r2SCAN gives Nb2Ni2Zn3 (C2/m) a lattice constant a of 8.684 Å, a lattice constant b of 3.927 Å, a lattice constant c of 6.184 Å, a density of 8.460 g/cm³, a mean distance to the nearest neighbour of 2.442 Å and a β of the conventional cell of 111.6 °.